Simulation summary

At the ωB97X-D3(BJ) level, gaseous [(TaCl5)2]⁻ (doublet, anion of: tantalum pentachloride dimer) shows a minimum Cl atomic spin population (Hirshfeld) of 0.00 and a highest Hirshfeld-partitioned spin population at a single Cl center of 0.08.

At the ωB97X-D3(BJ) level, gaseous WOCl3⁻ (triplet, anion of: trichlorooxotungsten) shows a minimum Cl atomic spin population (Hirshfeld) of 0.12 and a highest Hirshfeld-partitioned spin population at a single Cl center of 0.13.

At the ωB97X-D3(BJ) level, gaseous RuMeCl2⁻ (triplet, anion of: dichloro(methyl)ruthenium) shows a minimum Cl atomic spin population (Hirshfeld) of 0.07 and a highest Hirshfeld-partitioned spin population at a single Cl center of 0.09.

At the ωB97X-D3(BJ) level, gaseous Hf(SiMe3)Cl3⁻ (doublet, anion of: trichloro(trimethylsilyl)hafnium) shows a minimum Cl atomic spin population (Hirshfeld) of 0.03 and a highest Hirshfeld-partitioned spin population at a single Cl center of 0.04.

At the ωB97X-D3(BJ) level, gaseous W(CF3)Cl5⁻ (doublet, anion of: pentachloro(trifluoromethyl)tungsten) shows a minimum Cl atomic spin population (Hirshfeld) of -0.01 and a highest Hirshfeld-partitioned spin population at a single Cl center of 0.08.

At the ωB97X-D3(BJ) level, gaseous OsOCl4⁻ (doublet, anion of: tetrachlorooxoosmium) shows a minimum Cl atomic spin population (Hirshfeld) of 0.00 and a highest Hirshfeld-partitioned spin population at a single Cl center of 0.04.

At the ωB97X-D3(BJ) level, gaseous Hf(SiH3)Cl3⁻ (doublet, anion of: trichloro(silyl)hafnium) shows a minimum Cl atomic spin population (Hirshfeld) of 0.03 and a highest Hirshfeld-partitioned spin population at a single Cl center of 0.04.

At the ωB97X-D3(BJ) level, gaseous GeMeCl3⁻ (doublet, anion of: trichloro(methyl)germane) shows a minimum Cl atomic spin population (Hirshfeld) of 0.08 and a highest Hirshfeld-partitioned spin population at a single Cl center of 0.19.

At the ωB97X-D3(BJ) level, gaseous Ti(iPr)Cl3⁻ (doublet, anion of: trichloro(isopropyl)titanium) shows a minimum Cl atomic spin population (Hirshfeld) of 0.02 and a highest Hirshfeld-partitioned spin population at a single Cl center of 0.03.

At the ωB97X-D3(BJ) level, gaseous TaOCl3⁺ (doublet, cation of: trichlorooxotantalum) shows a minimum Cl atomic spin population (Hirshfeld) of 0.01 and a highest Hirshfeld-partitioned spin population at a single Cl center of 0.07.

At the ωB97X-D3(BJ) level, gaseous IrMeCl3 (name: trichloro(methyl)iridium) shows a minimum Cl atomic spin population (Hirshfeld) of 0.08 and a highest Hirshfeld-partitioned spin population at a single Cl center of 0.13.

At the ωB97X-D3(BJ) level, gaseous Ta(CH2Ph)Cl4⁺ (doublet, cation of: (benzyl)tetrachlorotantalum) shows a minimum Cl atomic spin population (Hirshfeld) of 0.01 and a highest Hirshfeld-partitioned spin population at a single Cl center of 0.03.